{"compound": "amorphous HfO2 film surface with an areal OH density of 6.7/nm²", "system": "reaction [CH3S]* + HfCl4 → Cl* + [CH3S]HfCl3 at a full inhibitor layer of methanethiol (bound by MeSH + OH* → CH3S* + H2O; 3.3 per nm²), cell footprint 1.19 nm², gas pressure set to 10 Pa", "method": "transition-state theory on optB88-vdW//r²SCAN+rVV10", "remark": "not checked against measurements; from a constrained structure, not a true saddle; in the adsorbed product the ligand only bridges to the surface; one patch of a glass that a learned potential made; the constraint may raise the top; the products lie above the transition state; with estimated vibrations", "common logarithm of the net per-site reaction rate in s⁻¹ at 150 °C, competition from other reactions ignored": 0.2, "common logarithm of the net per-site reaction rate in s⁻¹ at 250 °C, competition from other reactions ignored": 2.6, "common logarithm of the net per-site reaction rate in s⁻¹ at 350 °C, competition from other reactions ignored": 2.4}